Simulation summary

[hybrid DFT (HSE06)] orthorhombic SiS2: computed direct gap Eg^dir = 4.21 eV